Computed values

SiGeSeS₃ (#1) / optB86b-vdW / mean electron mass: 0.71 m_e
Mg₃Si₂GeN₆ (#157) / r2SCAN meta-GGA / mean electron mass: 0.28 m_e
thortveitite (Sc₂Si₂O₇) / DFT (PBEsol) / mean electron mass: 1.96 m_e
GeSi₉ (#160), +1.5% (0001) biaxial strain / DFT-LDA / mean electron mass: 0.27 m_e